compound, space group, case, functional, calculated band gap [eV]
Pd₂NiPtSi₂ (palladium nickel platinum silicide), #11, 4/4 SL, N12, 0.0
AlCo₂ intermetallic, #227, -, PBEsol, 0.0